Relaxed structures from a DFT study of the reaction O-Ni(iPr-amd)* + H2S → O-Ni(SH)* + HiPr-amd (co-reactant's ligand exchange; following O-H* + Ni(iPr-amd)2 → O-Ni(iPr-amd)* + HiPr-amd; the grafted Ni is bonded to one O and one OH of the surface; iPr-amd = N,N'-diisopropylacetamidinato) on α-cristobalite SiO2(101) with 4.9 single silanols per nm²

They can include metastable forms and reference structures, such as a clean host or a free molecule. Learned potentials proposed many of the starting structures, and made any amorphous part.

A slab (C8H34N2NiO64SSi32), relaxed in r2SCAN+rVV10 with the first 40 atoms held:
142
Lattice="12.8567 0 0 -2.0524 12.6918 0 0 0 27.5" pbc="T T F"
H 7.08 2.814 6
H 3.353 5.987 6
H -0.375 9.16 6
H 8.755 12.333 6
H 1.73 0.184 6.474
H 10.859 3.357 6.474
H 7.132 6.53 6.474
H 3.405 9.703 6.474
O 5.86 1.102 7.332
O 2.133 4.275 7.332
O 11.262 7.448 7.332
O 7.535 10.621 7.332
Si 6.589 2.542 7.355
Si 2.862 5.715 7.355
Si -0.866 8.888 7.355
Si 8.264 12.061 7.355
Si 2.254 0.294 7.843
O 9.266 0.518 7.774
Si 11.383 3.467 7.843
O 5.539 3.691 7.774
Si 7.656 6.64 7.843
O 1.812 6.864 7.774
Si 3.929 9.813 7.843
O 10.942 10.037 7.774
O 0 2.816 7.898
O 9.129 5.989 7.898
O 5.402 9.162 7.898
O 1.675 12.335 7.898
Si 5.232 0.017 8.345
O 2.383 1.84 8.29
Si 1.505 3.19 8.345
O 11.512 5.013 8.29
Si 10.634 6.363 8.345
O 7.785 8.186 8.29
Si 6.907 9.536 8.345
O 4.058 11.358 8.29
O 7.806 2.577 8.414
O 4.078 5.75 8.414
O 0.351 8.923 8.414
O 9.48 12.096 8.414
Si 5.381 4.892 8.84
Si 10.77 11.237 8.845
Si 9.106 1.718 8.855
O 10.408 2.675 8.862
O 6.678 5.852 8.864
Si 1.652 8.066 8.856
O 2.952 9.023 8.864
O -0.773 12.181 8.869
O 5.251 0.619 9.841
O 1.556 3.805 9.839
O 10.7 7.021 9.812
O 6.882 10.207 9.82
O 5.21 4.267 10.316
O 10.469 10.655 10.32
O 8.931 1.153 10.356
O 1.496 7.496 10.365
O 9.294 5.282 11.162
Si 10.042 6.716 11.244
Si 4.66 0.41 11.326
O 0.179 2.077 11.254
Si 0.926 3.512 11.292
O 5.478 8.561 11.257
Si 6.273 9.979 11.3
O 1.827 11.68 11.389
O 3.637 1.624 11.644
O -0.119 4.698 11.638
O 8.987 7.88 11.6
Si 5.735 4.52 11.821
O -0.321 10.123 11.803
Si 11.062 10.777 11.816
O 5.284 11.151 11.776
Si 9.448 1.336 11.882
Si 1.967 7.677 11.905
O 10.924 0.71 12.075
O 7.207 3.913 12.073
O 5.86 6.099 12.112
O 3.453 7.098 12.17
O 9.591 2.904 12.271
Si 8.755 4.279 12.321
Si 5.017 7.451 12.336
Si 1.129 10.581 12.345
O -1.636 12.321 12.266
O 5.835 0.482 12.421
Si 12.472 1.029 12.362
O 2.069 3.542 12.439
O 11.204 6.726 12.371
O 2.03 9.231 12.351
O 7.501 9.928 12.355
Si -0.344 5.854 12.748
Si 8.776 9.022 12.728
Si 3.444 2.756 12.788
O 4.684 3.798 12.808
O 0.936 6.84 12.838
O 10.09 9.964 12.827
O 8.43 0.587 12.866
Si 5.071 12.302 12.931
O -0.179 1.687 13.844
O 8.972 5.033 13.759
O 5.321 7.996 13.845
O 0.874 11.128 13.847
H 9.878 4.994 14.098
H 6.257 8.121 14.074
O 8.394 8.288 14.139
H 0.695 1.563 14.233
O -0.708 5.164 14.182
H 8.691 7.374 14.23
O 3.25 2.107 14.259
H 7.305 2.151 14.323
H -0.35 4.282 14.334
H 1.525 11.663 14.33
O 4.856 11.751 14.398
H 4.055 1.758 14.698
H 6.155 3.397 14.822
H 4.292 9.273 14.765
H 2.334 9.237 14.938
C 6.971 2.759 15.163
H 7.8 3.4 15.467
Ni 3.383 11.837 15.504
H -0.682 12.116 15.537
S 3.371 9.668 15.684
N 5.402 1.029 15.917
H 8.067 0.385 16.088
H 0.445 9.944 16.114
C 6.53 1.884 16.318
N 1.846 12.286 16.54
H 1.532 0.836 16.594
C -0.591 12.438 16.576
C 4.42 0.775 16.805
C 7.679 1.041 16.868
H 6.176 2.539 17.123
C 0.534 10.277 17.149
H -1.495 12.142 17.112
H 8.483 1.69 17.22
C 0.641 11.79 17.211
H 4.032 2.733 17.553
H 1.39 9.792 17.617
H 7.347 0.421 17.705
H -0.366 9.959 17.677
C 4.011 1.702 17.905
H 3.01 1.475 18.262
H 0.69 12.074 18.27
H 4.701 1.621 18.748

A slab (C8H34N2NiO64SSi32), relaxed in r2SCAN+rVV10 with the first 40 atoms held:
142
Lattice="12.8567 0 0 -2.0524 12.6918 0 0 0 27.5" pbc="T T F"
H 7.08 2.814 6
H 3.353 5.987 6
H -0.375 9.16 6
H 8.755 12.333 6
H 1.73 0.184 6.474
H 10.859 3.357 6.474
H 7.132 6.53 6.474
H 3.405 9.703 6.474
O 5.86 1.102 7.332
O 2.133 4.275 7.332
O 11.262 7.448 7.332
O 7.535 10.621 7.332
Si 6.589 2.542 7.355
Si 2.862 5.715 7.355
Si -0.866 8.888 7.355
Si 8.264 12.061 7.355
Si 2.254 0.294 7.843
O 9.266 0.518 7.774
Si 11.383 3.467 7.843
O 5.539 3.691 7.774
Si 7.656 6.64 7.843
O 1.812 6.864 7.774
Si 3.929 9.813 7.843
O 10.942 10.037 7.774
O 0 2.816 7.898
O 9.129 5.989 7.898
O 5.402 9.162 7.898
O 1.675 12.335 7.898
Si 5.232 0.017 8.345
O 2.383 1.84 8.29
Si 1.505 3.19 8.345
O 11.512 5.013 8.29
Si 10.634 6.363 8.345
O 7.785 8.186 8.29
Si 6.907 9.536 8.345
O 4.058 11.358 8.29
O 7.806 2.577 8.414
O 4.078 5.75 8.414
O 0.351 8.923 8.414
O 9.48 12.096 8.414
Si 5.38 4.892 8.84
Si 10.769 11.236 8.845
Si 9.107 1.718 8.854
O 10.408 2.677 8.862
O 6.678 5.851 8.864
Si 1.652 8.066 8.856
O 2.952 9.023 8.865
O -0.774 12.181 8.869
O 5.249 0.612 9.845
O 1.557 3.812 9.835
O 10.697 7.017 9.815
O 6.885 10.204 9.821
O 5.208 4.269 10.318
O 10.463 10.654 10.318
O 8.938 1.152 10.354
O 1.496 7.497 10.366
O 0.183 2.078 11.241
O 9.276 5.292 11.171
Si 10.035 6.719 11.247
Si 4.664 0.408 11.334
Si 0.924 3.516 11.285
O 5.477 8.566 11.265
Si 6.273 9.983 11.3
O 1.823 11.683 11.41
O 3.643 1.626 11.647
O -0.126 4.698 11.633
O 8.988 7.89 11.6
Si 5.728 4.523 11.825
O -0.326 10.121 11.793
Si 11.059 10.779 11.812
O 5.288 11.161 11.765
Si 9.455 1.343 11.879
Si 1.961 7.677 11.907
O 10.931 0.721 12.082
O 7.198 3.911 12.082
O 5.855 6.103 12.116
O 3.448 7.102 12.176
O 9.592 2.913 12.263
Si 8.745 4.28 12.327
Si 5.012 7.455 12.34
O -1.632 12.325 12.255
O 5.84 0.481 12.428
Si 12.482 1.034 12.356
O 2.064 3.546 12.434
O 11.197 6.722 12.375
O 2.019 9.23 12.359
O 7.499 9.934 12.358
Si 1.116 10.58 12.354
Si -0.349 5.85 12.746
Si 8.775 9.03 12.73
Si 3.437 2.758 12.788
O 4.673 3.806 12.812
O 0.93 6.837 12.836
O 10.087 9.973 12.83
O 8.437 0.596 12.861
Si 5.084 12.304 12.929
O -0.156 1.697 13.835
O 8.958 5.021 13.772
O 5.314 7.997 13.853
O 0.844 11.111 13.858
H 9.863 4.977 14.114
H 6.248 8.142 14.078
O 8.391 8.295 14.14
H 0.74 1.625 14.189
O -0.708 5.155 14.18
H 8.688 7.381 14.232
O 3.223 2.109 14.256
H -0.355 4.269 14.323
H 1.485 11.657 14.344
H 7.352 2.059 14.43
O 4.896 11.75 14.397
H 4.013 1.733 14.707
H 6.098 3.274 14.709
H 4.252 9.15 14.798
H 2.288 9.28 14.866
C 6.9 2.708 15.18
H 7.661 3.413 15.517
Ni 3.399 11.8 15.468
S 3.316 9.636 15.666
H -0.73 12.115 15.767
N 5.307 0.988 15.914
H 7.931 0.401 16.323
C 6.379 1.896 16.348
H 0.805 10.402 16.545
N 1.857 12.138 16.473
C 4.337 0.65 16.793
C -0.578 11.968 16.836
C 7.497 1.11 17.031
H 5.948 2.592 17.079
C 0.795 11.349 17.091
H -1.356 11.295 17.201
H 1.35 0.235 17.342
H 8.281 1.789 17.373
H 3.797 2.555 17.575
H 7.122 0.553 17.893
C 3.874 1.522 17.914
H 2.91 1.201 18.292
C 1.058 11.028 18.56
H 4.592 1.492 18.738
H 2.053 10.598 18.685
H 0.325 10.301 18.916
H 0.983 11.912 19.194

A slab (C8H34N2NiO64SSi32), relaxed in r2SCAN+rVV10 with the first 40 atoms held:
142
Lattice="12.8567 0 0 -2.0524 12.6918 0 0 0 27.5" pbc="T T F"
H 7.08 2.814 6
H 3.353 5.987 6
H -0.375 9.16 6
H 8.755 12.333 6
H 1.73 0.184 6.474
H 10.859 3.357 6.474
H 7.132 6.53 6.474
H 3.405 9.703 6.474
O 5.86 1.102 7.332
O 2.133 4.275 7.332
O 11.262 7.448 7.332
O 7.535 10.621 7.332
Si 6.589 2.542 7.355
Si 2.862 5.715 7.355
Si -0.866 8.888 7.355
Si 8.264 12.061 7.355
Si 2.254 0.294 7.843
O 9.266 0.518 7.774
Si 11.383 3.467 7.843
O 5.539 3.691 7.774
Si 7.656 6.64 7.843
O 1.812 6.864 7.774
Si 3.929 9.813 7.843
O 10.942 10.037 7.774
O 0 2.816 7.898
O 9.129 5.989 7.898
O 5.402 9.162 7.898
O 1.675 12.335 7.898
Si 5.232 0.017 8.345
O 2.383 1.84 8.29
Si 1.505 3.19 8.345
O 11.512 5.013 8.29
Si 10.634 6.363 8.345
O 7.785 8.186 8.29
Si 6.907 9.536 8.345
O 4.058 11.358 8.29
O 7.806 2.577 8.414
O 4.078 5.75 8.414
O 0.351 8.923 8.414
O 9.48 12.096 8.414
Si 5.381 4.891 8.84
Si 10.77 11.237 8.845
Si 9.106 1.718 8.855
O 10.408 2.675 8.862
O 6.678 5.852 8.864
Si 1.652 8.066 8.856
O 2.952 9.023 8.864
O -0.773 12.181 8.869
O 5.25 0.619 9.84
O 1.556 3.805 9.839
O 10.7 7.021 9.812
O 6.882 10.207 9.82
O 5.21 4.266 10.315
O 10.47 10.655 10.32
O 8.931 1.153 10.357
O 1.496 7.495 10.365
O 9.295 5.282 11.162
Si 10.042 6.716 11.244
Si 4.66 0.41 11.327
O 0.18 2.077 11.254
Si 0.927 3.513 11.292
O 5.478 8.562 11.256
Si 6.273 9.979 11.3
O 1.827 11.68 11.391
O 3.638 1.625 11.645
O -0.119 4.698 11.638
O 8.988 7.879 11.6
Si 5.735 4.521 11.821
O -0.32 10.123 11.803
Si 11.062 10.776 11.816
O 5.285 11.151 11.776
Si 9.449 1.336 11.883
Si 1.968 7.677 11.905
O 10.925 0.71 12.074
O 7.208 3.913 12.073
O 5.861 6.1 12.109
O 3.453 7.097 12.169
O 9.591 2.904 12.272
Si 8.755 4.279 12.321
Si 5.017 7.451 12.334
Si 1.13 10.58 12.346
O -1.636 12.321 12.266
O 5.836 0.483 12.42
Si 12.473 1.029 12.362
O 2.069 3.543 12.439
O 11.204 6.726 12.371
O 2.031 9.23 12.351
O 7.501 9.927 12.355
Si -0.343 5.855 12.748
Si 8.776 9.021 12.728
Si 3.444 2.758 12.788
O 4.684 3.8 12.808
O 0.937 6.84 12.838
O 10.09 9.963 12.827
O 8.432 0.585 12.866
Si 5.072 12.302 12.931
O -0.179 1.688 13.844
O 8.971 5.033 13.76
O 5.322 7.994 13.844
O 0.875 11.127 13.848
H 9.878 4.995 14.098
H 6.257 8.119 14.073
O 8.394 8.287 14.138
H 0.697 1.567 14.232
O -0.708 5.164 14.182
H 8.691 7.373 14.23
O 3.249 2.109 14.26
H 7.299 2.148 14.321
H -0.352 4.282 14.333
H 1.53 11.658 14.331
O 4.856 11.752 14.398
H 4.053 1.759 14.7
H 6.154 3.397 14.823
H 4.296 9.277 14.765
H 2.338 9.232 14.942
C 6.969 2.757 15.163
H 7.8 3.396 15.463
Ni 3.383 11.837 15.504
H -0.681 12.116 15.541
S 3.375 9.668 15.686
N 5.401 1.027 15.918
H 8.071 0.389 16.086
H 0.445 9.942 16.115
C 6.529 1.883 16.318
N 1.847 12.284 16.542
H 1.529 0.832 16.604
C -0.591 12.434 16.581
C 4.42 0.773 16.807
C 7.679 1.041 16.867
H 6.175 2.538 17.123
C 0.536 10.273 17.15
H -1.494 12.134 17.116
H 8.481 1.691 17.223
C 0.643 11.786 17.214
H 4.035 2.732 17.551
H 1.394 9.788 17.615
H 7.347 0.416 17.701
H -0.362 9.953 17.681
C 4.008 1.701 17.904
H 3.004 1.479 18.255
H 0.693 12.068 18.274
H 4.692 1.62 18.752

A slab (C8H34N2NiO64SSi32), relaxed in r2SCAN+rVV10 with the first 40 atoms held:
142
Lattice="12.8567 0 0 -2.0524 12.6918 0 0 0 27.5" pbc="T T F"
H 7.08 2.814 6
H 3.353 5.987 6
H -0.375 9.16 6
H 8.755 12.333 6
H 1.73 0.184 6.474
H 10.859 3.357 6.474
H 7.132 6.53 6.474
H 3.405 9.703 6.474
O 5.86 1.102 7.332
O 2.133 4.275 7.332
O 11.262 7.448 7.332
O 7.535 10.621 7.332
Si 6.589 2.542 7.355
Si 2.862 5.715 7.355
Si -0.866 8.888 7.355
Si 8.264 12.061 7.355
Si 2.254 0.294 7.843
O 9.266 0.518 7.774
Si 11.383 3.467 7.843
O 5.539 3.691 7.774
Si 7.656 6.64 7.843
O 1.812 6.864 7.774
Si 3.929 9.813 7.843
O 10.942 10.037 7.774
O 0 2.816 7.898
O 9.129 5.989 7.898
O 5.402 9.162 7.898
O 1.675 12.335 7.898
Si 5.232 0.017 8.345
O 2.383 1.84 8.29
Si 1.505 3.19 8.345
O 11.512 5.013 8.29
Si 10.634 6.363 8.345
O 7.785 8.186 8.29
Si 6.907 9.536 8.345
O 4.058 11.358 8.29
O 7.806 2.577 8.414
O 4.078 5.75 8.414
O 0.351 8.923 8.414
O 9.48 12.096 8.414
Si 1.644 8.06 8.836
Si 9.105 1.716 8.864
O 10.408 2.673 8.864
Si 5.376 4.895 8.865
O 6.683 5.845 8.863
O 2.948 9.016 8.87
Si 10.786 11.24 8.855
O -0.772 12.2 8.863
O 5.188 0.667 9.818
O 1.543 3.875 9.797
O 10.642 7.003 9.827
O 6.961 10.164 9.826
O 1.383 7.41 10.291
O 8.926 1.153 10.371
O 5.182 4.394 10.395
O 10.671 10.673 10.366
O 0.128 2.182 11.191
Si 0.869 3.62 11.228
Si 4.648 0.515 11.324
O 9.222 5.346 11.281
Si 9.99 6.773 11.281
O 5.463 8.558 11.26
Si 6.292 9.958 11.275
O 1.828 11.78 11.475
O -0.196 4.79 11.555
O 8.988 7.987 11.633
O 5.291 11.183 11.563
O 3.612 1.698 11.686
Si 1.924 7.616 11.79
Si 9.398 1.343 11.915
Si 5.644 4.607 11.939
Si -1.728 10.917 11.904
O 3.397 6.997 11.961
O 10.907 0.807 12.133
O 2.068 9.191 12.1
O 7.111 3.984 12.165
O -0.252 10.323 12.228
O 5.907 0.599 12.314
O 9.452 2.912 12.308
O 2.026 3.705 12.346
O -1.627 12.488 12.26
Si 12.452 1.178 12.354
Si 8.664 4.316 12.411
O 5.764 6.167 12.375
O 11.172 6.795 12.39
Si 4.88 7.52 12.355
O 7.445 9.931 12.41
Si 1.329 10.582 12.41
Si -0.39 5.893 12.721
Si 3.319 2.841 12.804
O 0.903 6.877 12.814
Si 8.803 9.125 12.783
O 10.054 10.152 12.829
Si 5.029 12.246 12.777
O 8.426 0.486 12.88
O 4.597 3.83 12.901
O -0.157 1.912 13.794
O 4.894 8.226 13.825
O 8.858 4.999 13.877
H 4.886 9.197 13.884
O 1.777 10.924 13.97
H 0.776 1.968 14.069
O -0.684 5.163 14.146
O 4.557 11.456 14.076
O 2.83 2.222 14.212
H -0.441 4.231 14.215
H 9.767 5.131 14.175
O 8.723 8.467 14.257
H 8.231 7.647 14.351
H 7.554 2.125 14.493
H 1.797 10.111 14.54
H -0.623 12.533 14.732
H 3.267 1.501 14.75
Ni 3.03 12.127 14.931
H 1.394 7.53 14.97
H 3.25 8.103 15.108
H -0.275 10.95 15.425
C 7.465 2.477 15.521
H 6.7 3.255 15.547
H 6.335 12.551 15.481
C -0.557 11.975 15.665
H 8.417 2.923 15.812
S 2.099 8.344 15.779
N 3.716 0.338 15.928
N 5.835 0.739 16.045
H -1.549 11.947 16.118
C 7.112 1.316 16.445
C 8.2 0.252 16.478
C 4.69 1.002 16.612
C 0.44 12.609 16.627
H 9.122 0.689 16.863
H 2.027 0.83 17.025
H 5.859 12.112 17.122
H 1.256 10.777 17.418
H 6.988 1.704 17.464
H 4.956 2.882 17.573
C 4.476 1.922 17.769
C 0.741 11.667 17.788
H 3.416 2.093 17.94
H -0.183 11.347 18.274
H 1.377 12.137 18.541
H 4.915 1.515 18.683

A slab (H16NiO64SSi32), relaxed in r2SCAN+rVV10 with the first 40 atoms held:
114
Lattice="12.8567 0 0 -2.0524 12.6918 0 0 0 27.5" pbc="T T F"
H 7.08 2.814 6
H 3.353 5.987 6
H -0.375 9.16 6
H 8.755 12.333 6
H 1.73 0.184 6.474
H 10.859 3.357 6.474
H 7.132 6.53 6.474
H 3.405 9.703 6.474
O 5.86 1.102 7.332
O 2.133 4.275 7.332
O 11.262 7.448 7.332
O 7.535 10.621 7.332
Si 6.589 2.542 7.355
Si 2.862 5.715 7.355
Si -0.866 8.888 7.355
Si 8.264 12.061 7.355
Si 2.254 0.294 7.843
O 9.266 0.518 7.774
Si 11.383 3.467 7.843
O 5.539 3.691 7.774
Si 7.656 6.64 7.843
O 1.812 6.864 7.774
Si 3.929 9.813 7.843
O 10.942 10.037 7.774
O 0 2.816 7.898
O 9.129 5.989 7.898
O 5.402 9.162 7.898
O 1.675 12.335 7.898
Si 5.232 0.017 8.345
O 2.383 1.84 8.29
Si 1.505 3.19 8.345
O 11.512 5.013 8.29
Si 10.634 6.363 8.345
O 7.785 8.186 8.29
Si 6.907 9.536 8.345
O 4.058 11.358 8.29
O 7.806 2.577 8.414
O 4.078 5.75 8.414
O 0.351 8.923 8.414
O 9.48 12.096 8.414
Si 9.111 1.723 8.843
Si 5.377 4.893 8.849
Si 1.649 8.061 8.849
Si 10.773 11.238 8.847
O 10.409 2.68 8.86
O 6.679 5.847 8.862
O 2.946 9.025 8.866
O -0.771 12.184 8.866
O 1.54 3.83 9.823
O 10.651 7.024 9.817
O 6.929 10.151 9.831
O 5.272 0.596 9.871
O 8.954 1.138 10.333
O 5.18 4.3 10.335
O 1.448 7.462 10.336
O 10.519 10.678 10.339
O 0.098 2.151 11.227
Si 4.585 0.375 11.309
Si 0.874 3.572 11.264
O 9.169 5.431 11.26
Si 9.995 6.819 11.277
O 5.396 8.623 11.334
Si 6.278 9.98 11.296
O 1.653 11.701 11.251
O -0.147 4.77 11.609
O 9.02 8.05 11.628
O 5.375 11.286 11.586
O 3.656 1.637 11.669
Si 9.437 1.44 11.846
Si 5.702 4.562 11.847
Si 1.935 7.648 11.867
Si 11.007 10.874 11.863
O -0.4 10.166 12.023
O 10.878 0.769 12.143
O 9.6 3.014 12.133
O 7.157 3.906 12.066
O 3.411 7.067 12.099
O 5.826 6.138 12.152
O 2.004 9.235 12.221
O -1.643 12.431 12.243
Si 1.122 10.568 12.259
Si 12.432 1.122 12.371
O 2.038 3.574 12.387
Si 8.689 4.333 12.353
O 11.179 6.785 12.377
Si 4.952 7.475 12.399
O 7.433 9.961 12.414
O 5.65 0.198 12.549
O 8.31 0.797 12.802
Si 3.4 2.803 12.775
O 4.653 3.815 12.834
Si -0.386 5.895 12.753
O 0.899 6.88 12.836
Si 8.753 9.126 12.818
Si 5.162 12.313 12.824
O 10.005 10.153 12.885
O -0.189 1.803 13.833
O 1.289 11.289 13.768
O 8.806 4.901 13.859
O 5.249 7.941 13.913
Ni 3.184 11.46 14.117
H 0.701 1.745 14.2
O 3.081 2.16 14.235
H 9.675 5.135 14.204
O -0.727 5.188 14.173
H -0.434 4.281 14.308
O 8.593 8.439 14.264
O 4.97 11.684 14.273
H 4.649 8.57 14.367
H 7.719 8.1 14.486
H 0.902 10.835 14.531
H 3.808 1.857 14.783
S 3.109 9.845 15.508
H 4.069 10.291 16.337

A slab (H16NiO64SSi32), relaxed in r2SCAN+rVV10 with the first 40 atoms held:
114
Lattice="12.8567 0 0 -2.0524 12.6918 0 0 0 27.5" pbc="T T F"
H 7.08 2.814 6
H 3.353 5.987 6
H -0.375 9.16 6
H 8.755 12.333 6
H 1.73 0.184 6.474
H 10.859 3.357 6.474
H 7.132 6.53 6.474
H 3.405 9.703 6.474
O 5.86 1.102 7.332
O 2.133 4.275 7.332
O 11.262 7.448 7.332
O 7.535 10.621 7.332
Si 6.589 2.542 7.355
Si 2.862 5.715 7.355
Si -0.866 8.888 7.355
Si 8.264 12.061 7.355
Si 2.254 0.294 7.843
O 9.266 0.518 7.774
Si 11.383 3.467 7.843
O 5.539 3.691 7.774
Si 7.656 6.64 7.843
O 1.812 6.864 7.774
Si 3.929 9.813 7.843
O 10.942 10.037 7.774
O 0 2.816 7.898
O 9.129 5.989 7.898
O 5.402 9.162 7.898
O 1.675 12.335 7.898
Si 5.232 0.017 8.345
O 2.383 1.84 8.29
Si 1.505 3.19 8.345
O 11.512 5.013 8.29
Si 10.634 6.363 8.345
O 7.785 8.186 8.29
Si 6.907 9.536 8.345
O 4.058 11.358 8.29
O 7.806 2.577 8.414
O 4.078 5.75 8.414
O 0.351 8.923 8.414
O 9.48 12.096 8.414
Si 9.111 1.722 8.843
Si 5.378 4.893 8.848
Si 1.649 8.061 8.849
Si 10.773 11.238 8.847
O 10.409 2.68 8.86
O 6.679 5.847 8.862
O 2.946 9.025 8.866
O -0.771 12.184 8.866
O 1.54 3.829 9.823
O 10.653 7.024 9.817
O 6.931 10.153 9.83
O 5.27 0.596 9.871
O 8.95 1.138 10.332
O 5.182 4.3 10.335
O 1.449 7.46 10.335
O 10.52 10.679 10.34
O 0.096 2.15 11.228
Si 4.585 0.376 11.311
Si 0.876 3.57 11.265
O 9.174 5.43 11.261
Si 9.999 6.819 11.278
O 5.397 8.627 11.332
Si 6.28 9.983 11.295
O 1.651 11.703 11.253
O -0.143 4.768 11.611
O 9.023 8.049 11.629
O 5.378 11.289 11.585
O 3.656 1.64 11.672
Si 9.436 1.438 11.845
Si 5.707 4.566 11.845
Si 1.938 7.648 11.866
Si 11.008 10.874 11.865
O -0.399 10.165 12.023
O 10.876 0.764 12.136
O 9.603 3.012 12.131
O 7.16 3.908 12.065
O 5.832 6.142 12.147
O 3.415 7.068 12.098
O 2.006 9.236 12.217
O -1.643 12.431 12.247
Si 1.123 10.568 12.26
Si 12.429 1.119 12.37
O 2.039 3.567 12.388
Si 8.693 4.332 12.353
O 11.184 6.785 12.377
Si 4.956 7.478 12.397
O 7.436 9.963 12.412
O 5.652 0.199 12.549
O 8.31 0.799 12.803
Si 3.407 2.807 12.777
O 4.656 3.824 12.834
Si -0.381 5.896 12.754
O 0.904 6.881 12.837
Si 8.754 9.126 12.818
Si 5.162 12.314 12.825
O 10.007 10.151 12.887
O -0.202 1.802 13.832
O 1.291 11.283 13.77
O 8.811 4.898 13.86
O 5.254 7.942 13.911
Ni 3.187 11.453 14.12
H 0.678 1.724 14.219
O 3.116 2.159 14.24
H 9.679 5.138 14.203
O -0.72 5.189 14.175
H -0.431 4.28 14.307
O 8.585 8.439 14.263
O 4.975 11.681 14.272
H 4.649 8.565 14.368
H 7.706 8.113 14.484
H 0.902 10.829 14.532
H 3.842 2.062 14.859
S 3.12 9.826 15.501
H 4.082 10.273 16.328

A slab (H16NiO64SSi32, net moment 2 μB), relaxed in r2SCAN+rVV10 with the first 40 atoms held:
114
Lattice="12.8567 0 0 -2.0524 12.6918 0 0 0 27.5" pbc="T T F"
H 7.08 2.814 6
H 3.353 5.987 6
H -0.375 9.16 6
H 8.755 12.333 6
H 1.73 0.184 6.474
H 10.859 3.357 6.474
H 7.132 6.53 6.474
H 3.405 9.703 6.474
O 5.86 1.102 7.332
O 2.133 4.275 7.332
O 11.262 7.448 7.332
O 7.535 10.621 7.332
Si 6.589 2.542 7.355
Si 2.862 5.715 7.355
Si -0.866 8.888 7.355
Si 8.264 12.061 7.355
Si 2.254 0.294 7.843
O 9.266 0.518 7.774
Si 11.383 3.467 7.843
O 5.539 3.691 7.774
Si 7.656 6.64 7.843
O 1.812 6.864 7.774
Si 3.929 9.813 7.843
O 10.942 10.037 7.774
O 0 2.816 7.898
O 9.129 5.989 7.898
O 5.402 9.162 7.898
O 1.675 12.335 7.898
Si 5.232 0.017 8.345
O 2.383 1.84 8.29
Si 1.505 3.19 8.345
O 11.512 5.013 8.29
Si 10.634 6.363 8.345
O 7.785 8.186 8.29
Si 6.907 9.536 8.345
O 4.058 11.358 8.29
O 7.806 2.577 8.414
O 4.078 5.75 8.414
O 0.351 8.923 8.414
O 9.48 12.096 8.414
Si 5.378 4.891 8.847
Si 1.65 8.062 8.845
Si 10.782 11.24 8.849
Si 9.105 1.718 8.856
O 10.408 2.674 8.862
O 6.678 5.848 8.863
O 2.948 9.023 8.868
O -0.771 12.193 8.865
O 5.231 0.661 9.821
O 1.55 3.845 9.817
O 10.645 7.01 9.824
O 6.9 10.174 9.828
O 5.186 4.289 10.332
O 1.446 7.458 10.329
O 8.929 1.139 10.353
O 10.621 10.672 10.354
O 0.126 2.168 11.222
Si 4.656 0.48 11.308
Si 0.888 3.595 11.26
O 9.235 5.38 11.305
Si 10.013 6.797 11.294
O 5.476 8.571 11.335
Si 6.281 9.979 11.308
O 1.853 11.729 11.396
O 3.607 1.66 11.646
O -0.139 4.79 11.601
O 9.02 8.016 11.644
O 5.286 11.202 11.657
Si 5.724 4.53 11.84
Si 1.973 7.633 11.845
Si 9.446 1.366 11.876
Si -1.746 10.891 11.879
O 3.443 7.009 12.044
O 10.923 0.741 12.082
O 7.177 3.873 12.052
O -0.266 10.262 12.121
O 9.585 2.938 12.213
O 5.87 6.104 12.153
O 2.115 9.214 12.195
Si 1.287 10.577 12.35
O -1.593 12.454 12.258
O 5.859 0.567 12.365
Si 12.456 1.13 12.353
O 2.041 3.617 12.395
Si 8.705 4.284 12.38
O 11.213 6.813 12.38
Si 4.975 7.429 12.366
O 7.484 9.992 12.383
Si 3.394 2.818 12.763
O 4.666 3.806 12.833
Si -0.357 5.914 12.752
O 0.935 6.893 12.834
Si 8.799 9.147 12.794
Si 5.078 12.337 12.812
O 8.431 0.61 12.872
O 10.087 10.13 12.856
O -0.206 1.82 13.82
O 8.789 4.87 13.886
O 5.2 7.941 13.887
O 1.571 11.097 13.921
H 0.682 1.775 14.196
O 3.081 2.168 14.226
H 9.652 5.116 14.234
O -0.687 5.201 14.172
O 4.73 11.685 14.228
H -0.418 4.283 14.283
O 8.635 8.505 14.266
H 4.429 8.135 14.443
H 7.78 8.12 14.478
H 0.89 10.85 14.559
H 3.826 1.853 14.742
Ni 3.411 10.675 14.868
S 2.68 8.922 15.85
H 3.63 8.835 16.8
